Calculated properties

| compound | space group | system | method | result |
|---|---|---|---|---|
| Ba4 Cu1 Pd1 Zn2 | P-6m2 | (11-20) slab, 6.7 Å film | r2SCAN | mean distance to the closest neighbouring atom 2.878 angstrom; height difference between the highest and lowest nuclei in the film 4.647 angstrom; minimum interatomic distance 2.435 angstrom |
| MgTi5N6 | C2/m | W substituting for Ti (site 3 of 3), 1 in 15 | r2SCAN | lattice parameter a 5.183 angstrom; unit cell dimension b 8.989 angstrom; c lattice constant 5.200 angstrom; average bond length at the dopant site (6 nearest neighbors) 2.142 angstrom; ΔV/V (per-atom volumes) 0.268 % |
| Cr4 Ni1 V5 | P4/mmm | (1 0 1) slab, 11.3 Å film | HSE06 | vacuum work function 3.62 eV |
| Cs2Hg3Ge2S8 | P-1 | (001) surface, 8.5 Å film | r2SCAN | calculated electronic band gap 2.42 eV |